Task: estimate the r²SCAN result for PdCu2Si [I4/mmm].
Answer: E_form -0.20 eV atom⁻¹

Q: What does r2SCAN+D3(BJ) give for F6NPdSe2 [Cmmm]?
A: The density of states within about 0.2 eV of the Fermi energy is 0.138 states/eV per atom.

Task: estimate the HSE result for Ge3O8Pb [Immm].
Answer: calculated energy gap 2.29 eV

Task: estimate the TM result for Ge2HgS2Te [P-3m1].
Answer: density of states within about 0.2 eV of the Fermi energy 0.148 states/eV per atom

Q: What does r²SCAN give for Ag2BaO2 [I4_1/amd]?
A: The electron effective mass is 0.89 m₀.

Task: estimate the r²SCAN result for Ir6MoNb [P-6m2] (under uniaxial strain of +0.8% in the [1-100] direction).
Answer: volume per atom 14.7 Å³ per atom

Q: What does HLE17 give for AlCuIrZr [P-43m]?
A: The 589 nm reflectivity is 46.85 %, the n(589 nm) is 3.915, the absorption index k at 589 nm is 2.303, the n(193 nm) is 1.408 and the absorption index k at 193 nm is 2.588.

Task: estimate the v2-sregTM result for GePt4Te5 [R-3m].
Answer: density of states within about 0.2 eV of the Fermi energy 0.477 states/eV per atom